DFT results

Calculations on a single Pd adatom on hydroxylated α-Al2O3(0001), with 15.3 bridging OH per nm² (without surface reaction) with HSE06+D3(BJ)//r2SCAN+rVV10 (remark: the same calculation in r2SCAN+rVV10 missed its lab check; the program warned about an electronic state) yield a binding energy against the free atom (positive if bound) of 1.10 eV.

With r2SCAN+rVV10, we obtain for a single Al adatom on bare θ-TaN(0001), ending in Ta (unreacted with the surface) (remark: this method missed its lab check; the program warned about an electronic state; the slab's magnetism may be an artefact) a binding energy against the free atom (positive if bound) of 4.18 eV.

Calculations on an adsorbed Rh monomer on ML 1T-PtSe2 (without surface reaction) with rev-vdW-DF2 (remark: the same calculation in r2SCAN+rVV10 missed its lab check) yield a binding energy against the free atom (positive if bound) of 3.38 eV.

With RPBE, we obtain for a single Sn adatom on clean tetragonal W2N(001) (β-Mo2N structure) (without surface reaction) (remark: the same calculation in r2SCAN+rVV10 missed its lab check; the surface is metastable, as it has a lower form) a binding energy against the free atom (positive if bound) of 3.92 eV.

With GGA-PBEsol, we obtain for a single Co adatom on chlorinated monoclinic HfO2(-111), with 2.3 terminal Cl and 6.9 bridging Cl per nm² (surface reaction allowed) (remark: the same calculation in r2SCAN+rVV10 missed its lab check; it reacts with the surface, and a lower structure may well be missing) a binding energy against the free atom (positive if bound) of 2.93 eV.

Calculations on a single Ta adatom on bare RuO2(110) (including any reaction with the surface) with r2SCAN+rVV10 (remark: this method missed its lab check; it reacts with the surface, and a lower structure may well be missing; the slab's magnetism may be an artefact) yield a binding energy against the free atom (positive if bound) of 11.96 eV.

Calculations on a single Ta adatom on monolayer h-BN (without surface reaction) with rev-vdW-DF2 (remark: the same calculation in r2SCAN+rVV10 missed its lab check) yield a binding energy against the free atom (positive if bound) of 0.69 eV.

Calculations on a lone Au ad-atom directly on MgO(100), with no layer in between (without surface reaction) with HSE06+D3(BJ)//r2SCAN+rVV10 (remark: the same calculation in r2SCAN+rVV10 missed its lab check) yield a binding energy against the free atom (positive if bound) of 1.16 eV.

Calculations on a Nb adatom on Cu(111) (without surface reaction) with RPBE (remark: the same calculation in r2SCAN+rVV10 missed its lab check) yield a binding energy against the free atom (positive if bound) of 2.96 eV.

With RPBE, we obtain for a single Ru adatom on Ru(0001), with a quarter layer of O in hcp hollows (2×2) (surface reaction allowed) (remark: the same calculation in r2SCAN+rVV10 missed its lab check; it reacts with the surface, and a lower structure may well be missing) a binding energy against the free atom (positive if bound) of 3.56 eV.

Calculations on an isolated Mo adatom on H-covered Si(111) (H bound 1:1 to the top-layer Si atoms) (surface reaction allowed) with rev-vdW-DF2 (remark: the same calculation in r2SCAN+rVV10 missed its lab check; it reacts with the surface, and a lower structure may well be missing) yield a binding energy against the free atom (positive if bound) of 3.25 eV.

Calculations on a single Rh adatom on monolayer 1T-SnS2 (unreacted with the surface) with r2SCAN+rVV10 (remark: this method missed its lab check) yield a binding energy against the free atom (positive if bound) of 4.64 eV.

With RPBE, we obtain for an Au adatom on Al(111) (without surface reaction) (remark: the same calculation in r2SCAN+rVV10 missed its lab check) a binding energy against the free atom (positive if bound) of 2.88 eV.

Calculations on a single Mo adatom on monolayer MoSe2 (without surface reaction) with rev-vdW-DF2 (remark: the same calculation in r2SCAN+rVV10 missed its lab check) yield a binding energy against the free atom (positive if bound) of 1.14 eV.

Calculations on a single Cu adatom on monolayer WS2 (unreacted with the surface) with GGA-PBEsol (remark: the same calculation in r2SCAN+rVV10 missed its lab check) yield a binding energy against the free atom (positive if bound) of 1.52 eV.

Calculations on a Sn monomer on the bare TiN(111) surface with Ti termination (without surface reaction) with GGA-PBEsol (remark: the same calculation in r2SCAN+rVV10 missed its lab check; the program warned about an electronic state; the slab's magnetism may be an artefact) yield a binding energy against the free atom (positive if bound) of 4.62 eV.